{"compound": "ferroelectric orthorhombic HfO2", "system": "N_O, charge +2, spin 1/2, on the O site with 3 Hf at a mean 2.10 Å, about C1 symmetry, nucleus: Hf with 6 O at 2.05 to 2.20 Å and 1 N at 2.20 Å, 2.2 Å from the atom with the most spin", "method": "r2SCAN on HSE06 geometries", "remark": "the electron may be partly the host's own; the isotropic part lacks core polarization", "isotropic ¹⁷⁷Hf hyperfine coupling a [MHz]": -16.1, "axial ¹⁷⁷Hf hyperfine coupling b (A∥ = a + 2b) [MHz]": -0.31}
{"compound": "monoclinic HfZrO4", "space_group": "Pc", "system": "F_O, polar orthorhombic phase, Hf and Zr in alternate (001) planes, charge 0, spin 1/2, on the O site with 1 Hf and 2 Zr at a mean 2.11 Å, about C1 symmetry, nucleus: Hf with 7 O at 2.06 to 2.23 Å, 3.38 Å from the atom with the most spin", "method": "DD-PBE0 on HSE06 geometries", "remark": "hardly checked against measurements for such a metal; the isotropic part lacks core polarization", "isotropic ¹⁷⁷Hf hyperfine coupling a [MHz]": 27.6, "axial ¹⁷⁷Hf hyperfine coupling b (A∥ = a + 2b) [MHz]": -0.86}